Computed values

hydroxylated α-cristobalite SiO2(101) (single silanols, 4.9 OH/nm²), band of the Mo-Cl stretch of Cl bonded to Mo (one mode per cell) at the reacting site before the step O-MoCl3(OH)* + H2O → O-MoCl2(OH)2* + HCl (earlier: MoCl5 binds at O-H and loses Cl as HCl, then H2O replaces the grafted group's Cl with OH, releasing HCl), computational cell 1.6 nm² in area / DFT (PBEsol) / mean length of the stretching bonds 2.255 Å